First-principles data

Task: estimate the r²SCAN result for Ni4BiSn2Sb (I4/mmm).
Answer: V/N 18 A^3/atom

Q: What does MACE-MPA-0 (machine-learned potential) give for Au2 Bi1 Sr2 (Immm) (remark: doubtful: it relaxed to a cell whose proportions differ from the given one's by over 8%)?
A: The Debye temperature from elastic constants is 145.1 K.

Measurements on unstrained SiC (15R, R3m) find an electron mass of 1 m_e.
Q: What does r²SCAN give for 15R-SiC (+1.6% uniaxial deformation along [1-100], cell otherwise fixed)?
A: The electron effective mass is 0.35 m_e.

Task: estimate the HSE06+D3 result for Ga1 In2 Se2 Te1 (Cm) (-3% uniaxial deformation along [100], cell otherwise fixed).
Answer: calculated bandgap energy 1.5 eV

Q: What does r²SCAN give for Cd5 S1 Se5 Zn1 (P3m1) ((0001) biaxial strain, ε = -1%)?
A: The electron effective mass is 0.11 m_e.

Q: What does PBEsol give for Cr1 Ir6 V1 (P4/mmm)?
A: The bulk modulus B0 is 350 GPa.

Task: estimate the PBEsol result for Sr2LuIn3O8 (R-3m).
Answer: elastic stiffness coefficient c13 88.19 GPa, elastic stiffness coefficient c33 194.6 GPa, elastic stiffness coefficient c44 26.53 GPa, polycrystalline Poisson's ratio ν (Hill average) 0.384, aggregate compressional wave velocity VP 5.078 km s⁻¹ and polycrystalline shear wave velocity 2.204 km s⁻¹

Q: What does PBEsol give for Ag1 In2 Pt3 (P4/mmm)?
A: The lowest zone-center optical phonon frequency (negative if imaginary) is 49.84 cm-1, the n(193 nm) is 1.809 and the k (193 nm) is 2.138.

In experiments on unstrained In1 Ni2 U1 (MnCu2Al type, Fm-3m), the band gap is 0 eV (a metal, no gap).
Q: What does HISS give for In1 Ni2 U1 (Fm-3m) ((001) biaxial strain, ε∥ = +3.6%, ε⊥ = 0)?
A: The calculated bandgap energy is 0.0 eV.

Task: estimate the HSE06 result for Ge1 Mn7 (Fm-3m).
Answer: near-Fermi-level density of states (DOS, window half-width ≈ 0.2 eV) 0.405 states/eV per atom, spin polarization around the Fermi energy -22.50 % and maximum local spin moment 4.052 μB

Q: What does HSE06+D3(BJ) give for C22H4F8O2 (P-1) (at 6 GPa)?
A: The calculated bandgap energy is 2.1 eV.

Q: What does PET-MAD-S 1.6 (machine-learned potential) give for Al2 N2 Nb1 V3 (P3m1)?
A: The lowest zone-center optical phonon frequency (negative if imaginary) is 91.57 cm-1.

Q: What does optB88-vdW give for Al2 Ir2 Mn1 Pd1 Ti2 (P-4m2) ((001) biaxial strain, ε∥ = +2.4%, ε⊥ = 0)?
A: The near-Fermi-level density of states (DOS, window half-width ≈ 0.2 eV) is 0.368 states/eV per atom.

In experiments on O1 Pb1 (massicot, Pbcm), the bulk modulus is 23 GPa (isothermal).
Task: estimate the rev-vdW-DF2 result for O1 Pb1 (Pnma) (remark: doubtful: the cell is unstable against strain in DFT).
Answer: bulk modulus B0 25 GPa

Task: estimate the PBEsol result for CsLaZnF6 (P312) (remark: doubtful).
Answer: hole eff. mass (directional harmonic avg.) 7.136 m_e

Task: estimate the LDA result for Ba1 K1 P1 (F-43m) ((110) biaxial strain, ε = -1.2%) (remark: doubtful).
Answer: hole eff. mass (directional harmonic avg.) 1.092 m_e